Calculated properties

compound & space group & case & functional & remark & result \\
\hline
(101) surface of α-cristobalite SiO₂ with 4.9 Q³ silanols/nm² & - & gain peak (mostly the Si-H stretch of SiH2 bonded to two O; the lower in wavenumber of 2 such) in the infrared difference spectrum (after less before, reacting groups only, field normal to the surface, 20 cm-1 line width) of the step O-SiH3* + H2O → O-SiH2(OH)* + H2 (earlier: SiH3(NiPr2) binds at O-H and loses NiPr2 as HNiPr2), 1.6 nm² surface cell & r2SCAN+rVV10 & not checked against measurements; the product may have lower forms & IR intensity gained per cell (single-line equivalent at equal height) 4.0 km/mol \\
NH₂- and H-passivated Si(100)-2×1 (one of each per dimer, NH₂ lining one side of the row and H the other) & - & Cl atom (in Cl3Hf; bonded to Hf; one of 3 alike) of the adsorbed product of the step N-H* + HfCl4 → N-HfCl3* + HCl, surface concentration Γ = 0.85 nm⁻² & r2SCAN+rVV10 & the product may have lower forms & Cl–Hf bond length 2.41 Å; Δz above the uppermost heavy atom of the adsorbate-free surface 0.3 Å \\
InF₃(011̄2) & - & reaction InI* + F* + HI(g) → InI2* + HF(g) at a top In atom (originally bonded to 6 F), 1.17 nm² supercell & r2SCAN+rVV10 & not checked against measurements; a state may be metastable & energy of reaction for ligand uptake 0.02 eV \\
bare Cu(111) & - & inhibitor layer of thiophene (bound by thiophene → C4H3S* + ½ H2), 1.48 nm² cell & RPBE//r2SCAN+rVV10 & r2SCAN+rVV10 missed its lab check on layers' densities and losses; the full layer is unfavourable at 200 °C and 100 Pa & saturation density of molecules, until sites are exhausted or further molecules bind over 0.5 eV more weakly than the first 4.0 molecules per nm² \\
LaMgRh & Pnma & structure optimized with r2SCAN, axes chosen so that c > a > b & hybrid DFT (HSE06) & - & mean Fermi velocity vF 4.15 ×10⁵ m/s \\
slab model of the tetragonal HfO₂ (112) surface (P42/nmc, free-standing, 5 cation layers) & - & orientation given in the axes of a 3.6 × 3.6 × 5.2 Å cell, both faces clean, constrained to its original symmetry & one-shot HSE06 on r2SCAN+rVV10 orbitals and geometries & not checked against measurements; keeps its phase only while its symmetry is held; the k-mesh can miss a band edge & ionisation energy I (mean of top and bottom faces) 6.23 eV; mean electron affinity of the two faces 1.34 eV; calculated band gap (counting any surface states) 4.89 eV \\
amorphous InGaZnO4 of low density (5.24 g/cm³) & - & H atom (neighbours Ga at 1.67 Å (which has 3 O), Zn at 1.89 Å (3 O); nearest O at 2.70 and 2.76 Å) at an O vacancy holding one H (charge +1; as H on metal; the missing O was bonded to 1 In, 2 Ga and 1 Zn; nearest metals Ga at 2.0 Å, Ga at 2.0 Å, Zn at 2.1 Å, In at 2.4 Å and Zn at 3.7 Å) & HSE06 on r2SCAN geometries & such values missed their lab check, which had only other elements; a learned potential made the glass; the structure isn't a minimum in HSE06 & C_Q(²H) 0.065 MHz; quadrupole asymmetry parameter η 0.10 \\
clean Ru(0001) & - & N atom (bonded to N) of intact adsorbed N2, surface concentration Γ = 0.99 nm⁻² & RPBE ΔSCF on r2SCAN+rVV10 geometries & - & EB(N 1s) (EF = 0, calibrated to one experimental line) 398.54 eV \\
reaction MoCpN(CO)2* → MoN(CO)2* + (Cp)* on Mo(110) & - & - & r2SCAN+rVV10//rev-vdW-DF2 & this method puts whole depositions too far uphill & reaction energy for separately adsorbed reactants and products 0.69 eV \\
homogeneous gas reaction in which Ni(CO)₃ oxidatively adds HI to afford NiHI(CO)₃ & - & - & ωB97X-D3(BJ) & the path may end in a higher isomer of the product & ΔS_rxn at 298 K and 1 bar -143.5 J/(mol K); zero-point energy correction to the reaction enthalpy 9.0 kJ/mol \\
neutral aqueous hydrolysis of GeH₂(OH)–TeGeH₃ (a cluster mimicking GeTe) at the Ge–Te bond & - & 3 additional explicit water molecules, pure water, direct pathway without an adduct & PBE0-D3(BJ)/SMD//B3LYP-D4 & this method missed its lab check; the change with temperature is unreliable & base-10 logarithm of the per-bond Eyring rate (s⁻¹) in neat water at 80 °C 2.5; base-10 logarithm of the per-bond Eyring rate (s⁻¹) in neat water at 160 °C 2.8 \\
TiN & Fm-3m & Ag migration by the interstitial mechanism & DFT (r2SCAN) & not checked against measurements & migration barrier in all three dimensions 0.61 eV; E_sol of Ag at the highest saddle point (μ_Ag = E_bulk) 13.27 eV \\
O dangling bond (backed by one Si) with added H near the interface of SiO2 on Si(001) & - & distance from interface 1 into the amorphous SiO₂: 4.0 Å & DFT (r2SCAN) & one site in one model; a lower structure may be missing; the same calculation in HSE06 missed its lab check & binding energy (positive if bound) relative to interstitial H 2.3 Å into the amorphous SiO2 (Fermi level at the VBM of Si) 3.24 eV; binding energy (positive if bound) relative to interstitial H 2.3 Å into the amorphous SiO2 (Fermi level at mid-gap of Si) 3.10 eV \\
EtOH adsorbed on β-Si3N4(0001) with 6.0 OH and 6.0 NH per nm² & - & adsorbed without dissociation, 0.67/nm² & RPA@PBEsol//r2SCAN+rVV10 & not checked against measurements; the surface is metastable, as it has a lower form & adsorption energy (negative if bound) -0.63 eV \\
Fe⁺ production in the gas phase through e⁻ + FeS → Fe⁺ + S + 2e⁻ & - & - & ωB97M-V//ωB97X-D3(BJ) & not checked against measurements; a ground state's spin is unsure & thermodynamic threshold (T = 0 K) 11.09 eV \\
clean Al(110) surface after uptake of 13.3 I atoms/nm² & - & reaction I(g) → I(surface), 0.90 nm² supercell & r2SCAN+rVV10 & this method missed its lab check; a rebuilt layer, which a real surface needn't reach & average ΔE of reaction over the coverage range from zero to the present coverage -2.25 eV \\
V_O in a-In-Ga-Zn-O (In:Ga:Zn = 3:1:2) & - & 168-atom model no. 1, EF = E_CBM, chemical potential from ½O₂ & HSE06 (relaxed in HSE06) & a learned potential made the glass; not checked against measurements & min. E_f over sites (charge state 0) 2.43 eV \\
atomic H adsorbed on Ir(111) precovered with 1.9 CH2CHCH2 per nm² & - & 1.03 nm² cell & RPBE//rev-vdW-DF2 & the same calculation in rev-vdW-DF2 missed its lab check on clean surfaces & E_f [reference species: H₂(g)] -0.31 eV; ΔE_ads relative to the clean surface (positive = weaker adsorption) 0.06 eV \\
second transition state in the aqueous cleavage of the Ta-N bond of TaO(OH)2-NHTaO(OH)2 (a cluster model of the oxidised surface of a nitride of Ta) by H3PO4 & - & 3 further explicit waters, etchant at 1 mol/L, a path on which the metal first binds the new group; at this point: Ta-N breaks & ωB97M-V/SMD//B3LYP-D4 & - & Ta-N WBO (bond to leaving group) 0.07; intrinsic atomic orbital (IAO) charge on the Ta center 2.02 e; IAO atomic charge on the departing N atom -0.92 e \\
amorphous Al2O3 with 7.2 OH per nm² & - & C atom (bonded to 2 O and C) of intact adsorbed tBuCOOH, coverage 0.90 per nm² & HSE06 ΔSCF on r2SCAN+rVV10 geometries & not checked against measurements; one small patch, and a learned potential made the glass; the surface is metastable, as it has a lower form; less sure, as electrons probably drifted into a level that the hole pulls down & core-level C 1s binding-energy shift (relative to C bonded to 2 O and C in gaseous tBuCOOH) 0.23 eV \\
wurtzite Al₀.₆₇Sc₀.₃₃N with 4.17% Si on the cation sublattice and 4.17% C on the anion sublattice & - & fully relaxed, single Al₃₀Sc₁₆Si₂C₂N₄₆ SQS & DFT (LDA) & the same calculation in r2SCAN+rVV10 missed its lab check & ion-clamped dielectric constant perpendicular to c 5.52; ion-clamped dielectric constant parallel to c 5.88 \\
RuAl (CsCl prototype), Σ3 (112)[11̄0] symmetric tilt grain boundary, Ni on Ru site & - & one segregated atom for every 0.87 nm² of boundary & DFT (r2SCAN) & not checked against measurements; the host has moments that may be an artifact & energy change on moving the solute from a substitutional site in bulk RuAl to the most stable segregation site 0.00 eV \\
a-In-Zn-O (cation ratio In:Zn = 1:3) & - & O atom (neighbours Zn at 1.88 Å (which has 4 O), Zn at 2.02 Å (5 O), Zn at 2.06 Å (4 O), In at 2.32 Å (4 O); 3.4 Å from the defect) at an O vacancy (charge 0; the missing O was bonded to 1 In and 3 Zn; nearest metals Zn at 1.7 Å, In at 1.9 Å, Zn at 1.9 Å, Zn at 2.2 Å and Zn at 3.0 Å) & LAK ΔSCF on r2SCAN geometries & not checked against measurements; a learned potential made the glass; it may ionize in a larger cell & O 1s XPS binding energy shift vs. the mean over O atoms in the defect-free film -0.85 eV \\
cubic boron phosphide & - & Ta replacing B (Ta(B)) & r2SCAN with HSE06 band edges & spin-orbit coupling matters here, and is left out; less sure for a partly filled d or f shell; a charge may not be stable & ε(2+/+) − Ev 0.68 eV; Ec − ε(2+/+) 1.28 eV; ε(+/0) − Ev 0.70 eV; donor ionization energy (+/0) 1.26 eV \\